formula  symmetry  functional  remark  formation energy [eV/atom]
MoPt<sub>2</sub>S<sub>6</sub>  C2/m  PET-OMat-S (machine-learned potential)  doubtful: it includes the strain energy of another functional's geometry  -0.32
Pd<sub>2</sub>RuW<sub>2</sub>Si<sub>4</sub>  P3m1  OFR2  -  0.02
BiOsCa<sub>2</sub>O<sub>6</sub>  R-3  r²SCAN  -  -2.04
MgNiCe  P-62m  r2SCAN+rVV10  -  -0.13
Bi<sub>2</sub>Sr<sub>2</sub>O<sub>7</sub>  C2/m  SevenNet-0 (machine-learned potential)  -  -1.60
Rh<sub>7</sub>Cu<sub>5</sub>  P3m1  r²SCAN  -  0.07
CoMgO<sub>2</sub>  P4/mmm  TM  not the ground state; doubtful: it includes the strain energy of another functional's geometry  -1.81
Pt<sub>3</sub>Ti<sub>2</sub>  Cmcm  SOGGA  -  -0.92
Pb<sub>7</sub>Lu<sub>3</sub>  Cmmm  r2SCAN+SOC  -  -0.33
TiW<sub>3</sub>Zr<sub>2</sub>C<sub>6</sub>  P4mm  SG4  -  -0.37
Bi<sub>10</sub>NbHfLa<sub>6</sub>  P-31m  PET-OMAD-S (machine-learned potential)  -  -0.72
C<sub>12</sub>H<sub>12</sub>Br<sub>2</sub>Cl<sub>2</sub>CuN<sub>2</sub>  P-1  HSE06+D3(BJ)  -  -0.14